Computed values

| Compound | Space group | Method | Density of states within about 0.4 eV of the Fermi level [states/eV per atom] | Spin polarisation near the Fermi level [%] | Largest spin moment on one atom [μB] |
|---|---|---|---|---|---|
| tetragonal CoNbTi4 | P4/mmm | r2SCAN meta-GGA | 1.075 | 2.92 | 1.175 |